Computed values

r2SCAN run on InGaZnO4 (amorphous, quench rate = 3 K/ps), Zn atom (bonded to 4 O at 1.92 to 1.95 Å), undefected host, quenched structure no. 5 (remark: such values missed their lab check; a learned potential made the glass) finished: QCC C_Q for Zn-67 = 12.3 MHz, quadrupole asymmetry parameter η = 0.54